DFT results

r2SCAN+rVV10 gives the Va(N)× defect in LaEuN₂ (R-3m) a ΔM_tot per vacancy of 3 Bohr magnetons.

r2SCAN+rVV10 predicts that the Va(Sn)× defect in Ag₂SnTe₃ (Imm2) has a ΔM_tot per vacancy of 0.00 Bohr magnetons.

r2SCAN+rVV10 gives the Va(I)× defect in Rb₂AgAu₃I₈ (C2/c) a ΔM_tot per vacancy of 1 Bohr magnetons.

r2SCAN gives the Va(C)× defect in ZrNb₃C₄ (Cmmm) a ΔM_tot per vacancy of 0.00 Bohr magnetons.

r2SCAN gives a neutral O vacancy in Bi3Al5O12 (Ia-3d) a ΔM_tot per vacancy of 0.00 Bohr magnetons.

r2SCAN+rVV10 predicts that the Va(Te)× defect in In₂GeTe (R-3m) has a ΔM_tot per vacancy of 0.00 Bohr magnetons.

r2SCAN predicts that a neutral N vacancy in NaTaN2 (R-3m) has a ΔM_tot per vacancy of 0.00 Bohr magnetons.

r2SCAN gives the Va(Rh)× defect in CrRh₅ (C2/m) a ΔM_tot per vacancy of 0.69 Bohr magnetons.

PBEsol predicts that a neutral Ti vacancy in Ti5SiSb2 (I4/mcm) has a ΔM_tot per vacancy of 0.00 Bohr magnetons.

r2SCAN gives the Va(Bi)× defect in RbSr₂BiO₅ (Immm) a ΔM_tot per vacancy of 1 Bohr magnetons.

r2SCAN+rVV10 predicts that the Va(Al)× defect in TmAl (Cmcm) (remark: 4f moments left out) has a ΔM_tot per vacancy of -0.18 Bohr magnetons.

r2SCAN predicts that a neutral Nb vacancy in Mn3Nb6O11 (P-3m1) has a ΔM_tot per vacancy of 1 Bohr magnetons.

r2SCAN predicts that the Va(O)× defect in Ra₃Ir₂O₉ (R-3c) has a ΔM_tot per vacancy of 2 Bohr magnetons.

r2SCAN predicts that a neutral Bi vacancy in Bi12GeO20 (I23) has a ΔM_tot per vacancy of 1 Bohr magnetons.

r2SCAN gives the Va(Pt)× defect in MnPt₄Cu₃ (I4/mmm) a ΔM_tot per vacancy of 0.01 Bohr magnetons.

r2SCAN gives a neutral Pd vacancy in La3Pd5Si (Imma) a ΔM_tot per vacancy of 0.00 Bohr magnetons.

r2SCAN predicts that the Va(Se)× defect in BaMo₃Se₃ (P6₃/m) has a ΔM_tot per vacancy of 0.00 Bohr magnetons.

r2SCAN gives a neutral O vacancy in InVO2 (C2/m) a ΔM_tot per vacancy of 0.74 Bohr magnetons.

r2SCAN gives the Va(N)× defect in Th₄N₃ (I4/mmm) a ΔM_tot per vacancy of 0.00 Bohr magnetons.

r2SCAN predicts that the Va(Co)× defect in CoRh₃Al₁₀ (P6₃/mmc) has a ΔM_tot per vacancy of 0.00 Bohr magnetons.

r2SCAN predicts that the Va(Se)× defect in Sc₃Te₂Se (C2/m) has a ΔM_tot per vacancy of 5.86 Bohr magnetons.

r2SCAN predicts that the Va(S)× defect in AgInS₂ (Pna2₁) has a ΔM_tot per vacancy of 0.00 Bohr magnetons.

r2SCAN gives the Va(Si)× defect in Ho₄GeSi₃ (Pmm2) (remark: 4f moments left out) a ΔM_tot per vacancy of 0.00 Bohr magnetons.

r2SCAN+rVV10 gives the Va(Ga)× defect in CuGa₅Se₈ (C2) a ΔM_tot per vacancy of 0.00 Bohr magnetons.

r2SCAN predicts that the Va(O)× defect in ZrOTe (P4/nmm) has a ΔM_tot per vacancy of 0.00 Bohr magnetons.

r2SCAN predicts that the Va(Ir)× defect in Pu₅Ir₃ (I4/mcm) has a ΔM_tot per vacancy of 0.08 Bohr magnetons.

r2SCAN+rVV10 predicts that the Va(Bi)× defect in Sn₃Bi₂Sb₆ (R-3m) has a ΔM_tot per vacancy of 0.00 Bohr magnetons.

r2SCAN gives a neutral Si vacancy in CdZnSi2As4 (I-4) a ΔM_tot per vacancy of 0.00 Bohr magnetons.

r2SCAN gives the Va(O)× defect in EuMn₇O₁₂ (Im-3) a ΔM_tot per vacancy of 2.01 Bohr magnetons.

r2SCAN+rVV10 gives the Va(Te)× defect in GeTe₂ (I-42d) a ΔM_tot per vacancy of 0.00 Bohr magnetons.

r2SCAN predicts that the Va(Se)× defect in Ba₂SiSe₄ (P2₁/m) has a ΔM_tot per vacancy of 0.00 Bohr magnetons.

r2SCAN predicts that the Va(N)× defect in AlZr₃N₂ (P6₃/mmc) has a ΔM_tot per vacancy of 0.00 Bohr magnetons.